First-principles data

Cd2TeSe (#115)
functional: r2SCAN with spin-orbit coupling
split-off energy Δ0 at the VBM in r²SCAN: 0.625 eV
r²SCAN spin-splitting energy ΔE at the VBM: 0.000 meV
r²SCAN linear spin-splitting constant α_VBM: 0.01 eV Å
Rashba contribution to the spin texture at the valence band edge (r2SCAN): 0.00 %
r2SCAN spin splitting at the conduction band minimum: 0.000 meV

InCdSbTe (#160)
functional: r2SCAN with spin-orbit coupling
split-off energy Δ0 at the VBM in r²SCAN: 0.698 eV
r²SCAN spin-splitting energy ΔE at the VBM: 0.000 meV
r²SCAN linear spin-splitting constant α_VBM: 0.03 eV Å
Rashba contribution to the spin texture at the valence band edge (r2SCAN): 0.00 %
r2SCAN spin splitting at the conduction band minimum: 10 meV